Simulation summary

We ran r²SCAN on Ga2Pd8Te [Immm, No. 71] and found that its imaginary part of the interband dielectric function at 0.5 eV is 83, its imaginary part of the interband dielectric function at 0.75 eV is 55, its imaginary part of the interband dielectric function at 1 eV is 39, its imaginary part of the interband dielectric function at 1.25 eV is 29, its imaginary part of the interband dielectric function at 1.5 eV is 24 and its imaginary part of the interband dielectric function at 2 eV is 21.

We ran r²SCAN on Sn2Pd2Li [P-3m1, No. 164] and found that its imaginary part of the interband dielectric function at 3 eV is 11 and its imaginary part of the interband dielectric function at 5 eV is 6.8.

We ran r²SCAN on LaAu3Al7 [R-3c] and found that its imaginary part of the interband dielectric function at 0.5 eV is 24, its imaginary part of the interband dielectric function at 0.75 eV is 19, its imaginary part of the interband dielectric function at 1 eV is 29, its imaginary part of the interband dielectric function at 1.25 eV is 36, its imaginary part of the interband dielectric function at 1.5 eV is 34 and its imaginary part of the interband dielectric function at 2 eV is 31.

We ran r²SCAN on Al2AgPd8 [Immm, No. 71] and found that its imaginary part of the interband dielectric function at 0.5 eV is 84, its imaginary part of the interband dielectric function at 0.75 eV is 57, its imaginary part of the interband dielectric function at 1 eV is 40, its imaginary part of the interband dielectric function at 1.25 eV is 31, its imaginary part of the interband dielectric function at 1.5 eV is 25 and its imaginary part of the interband dielectric function at 2 eV is 19.

We ran r²SCAN on La2MgAl3 [R-3m] and found that its imaginary part of the interband dielectric function at 3 eV is 12 and its imaginary part of the interband dielectric function at 5 eV is 6.5.

When SrAg4In4 [I4/m] is calculated with r²SCAN, the imaginary part of the interband dielectric function at 0.5 eV is 67, the imaginary part of the interband dielectric function at 0.75 eV is 50, the imaginary part of the interband dielectric function at 1 eV is 47, the imaginary part of the interband dielectric function at 1.25 eV is 41, the imaginary part of the interband dielectric function at 1.5 eV is 36 and the imaginary part of the interband dielectric function at 2 eV is 27.

We ran r²SCAN on AgSeF6 [Fm-3m, No. 225] and found that its imaginary part of the interband dielectric function at 0.5 eV is 0.00, its imaginary part of the interband dielectric function at 0.75 eV is 0.00, its imaginary part of the interband dielectric function at 1 eV is 0.10, its imaginary part of the interband dielectric function at 1.25 eV is 1.8, its imaginary part of the interband dielectric function at 1.5 eV is 6.1 and its imaginary part of the interband dielectric function at 2 eV is 0.23.

We ran r²SCAN on Sn5Sr3 [Cmcm, No. 63] and found that its imaginary part of the interband dielectric function at 0.5 eV is 27, its imaginary part of the interband dielectric function at 0.75 eV is 30, its imaginary part of the interband dielectric function at 1 eV is 22, its imaginary part of the interband dielectric function at 1.25 eV is 21, its imaginary part of the interband dielectric function at 1.5 eV is 21 and its imaginary part of the interband dielectric function at 2 eV is 24.

We ran r²SCAN on Ti3ZnAl2 [P4/mmm] and found that its imaginary part of the interband dielectric function at 0.5 eV is 52, its imaginary part of the interband dielectric function at 0.75 eV is 42, its imaginary part of the interband dielectric function at 1 eV is 32, its imaginary part of the interband dielectric function at 1.25 eV is 23, its imaginary part of the interband dielectric function at 1.5 eV is 22 and its imaginary part of the interband dielectric function at 2 eV is 17.

When ScAu2Zn2 [I4/mmm] is calculated with r²SCAN, the imaginary part of the interband dielectric function at 3 eV is 12 and the imaginary part of the interband dielectric function at 5 eV is 7.5.

We ran r²SCAN on Zr6AlP2 [P-62m] and found that its imaginary part of the interband dielectric function at 3 eV is 14 and its imaginary part of the interband dielectric function at 5 eV is 9.6.

When Zn2IrSr2 [C2/m, No. 12] is calculated with r²SCAN, the imaginary part of the interband dielectric function at 0.5 eV is 60, the imaginary part of the interband dielectric function at 0.75 eV is 34, the imaginary part of the interband dielectric function at 1 eV is 19, the imaginary part of the interband dielectric function at 1.25 eV is 15, the imaginary part of the interband dielectric function at 1.5 eV is 14 and the imaginary part of the interband dielectric function at 2 eV is 13.